Computed values

r2SCAN run on InAl₃P₄ [P4̄3m], substitutional Na impurity at the Al site, alloy with ordered site occupancies finished: dNN(Na–P) at q = +1 = 2.72 Å, Δr(Na) from the lattice site, q = +1 = 0.23 Å, dNN(Na–P) at q = -1 = 2.62 Å, Δr(Na) from the lattice site, q = -1 = 0.17 Å, dNN(Na–P) at q = -2 = 2.61 Å, Δr(Na) from the lattice site, q = -2 = 0.03 Å